crystal & system & functional & remark & result \\
\hline
NH2N* dissociation to NHN* + H* at the (110) surface of molybdenum & - & rev-vdW-DF2 & not checked against measurements & ΔE of reaction with adsorbates at infinite separation -0.62 eV \\
reaction Ru(dmbd)(CO)3* + O* → Ru(CO)3* + CH3C(CH2)C(CH3)CH2O* on Ru(10-15) & dmbd: 2,3-dimethylbutadiene & RPBE//rev-vdW-DF2 & this method puts whole depositions too far uphill & ΔE of reaction with adsorbates at infinite separation -0.69 eV \\
Ni(CO)2* → Ni(CO)* + CO* on Al/Ni-terminated NiAl(110) & - & rev-vdW-DF2 & this method puts whole depositions too far uphill & ΔE of reaction with adsorbates at infinite separation 0.39 eV \\
amorphous InGaZnO4 surface with an OH density of 6.9 nm⁻² & reaction [C6H6N]* + HfCl4 → Cl* + [C6H6N]HfCl3 at a full inhibitor layer of aniline (bound by aniline + OH* → C6H6N* + H2O; 4.3 per nm²), less one molecule per cell,, surface cell area 1.16 nm² & rev-vdW-DF2//r2SCAN+rVV10 & not checked against measurements; one patch of a glass that a learned potential made; the separated products may be too high; the slab has a lower form & reaction energy from the separated reactants to the separated products 0.47 eV \\